OH-terminated α-cristobalite SiO₂(101) with 4.9 single Si-OH groups per nm², band of the bend of OH bonded to Al and Hf (one mode per cell) at the reacting site after the step Hf-O-H* + AlMe3 → Hf-O-AlMe2* + CH4 (earlier: HfCl4 binds at O-H and loses Cl as HCl, then H2O replaces the grafted group's Cl with OH, releasing HCl (three times)), lateral cell size 1.6 nm² by rev-vdW-DF2 (remark: not checked against measurements; the product may have lower forms) → I_IR per cell (E ⊥ surface) 110 km/mol